- NbW2CrAs2 (P4mm, tetragonal): GGA-PBE average volume per atom 16.0 Å³ per atom
- ordered NbMo0.5W0.5SSe3 (Pmm2, orthorhombic), 1 + 1 superlattice: rVV10 average volume per atom 21.5 Å³ per atom